Computed values

formula	symmetry	functional	result
KNaCeSe3	P21/m	r²SCAN+rVV10	band center ε_4p − E_VBM of occupied Se states -1.23 eV
Cs3As2Cl9	No. 164	r²SCAN+rVV10	band center ε_3p − E_VBM of occupied Cl states -2.46 eV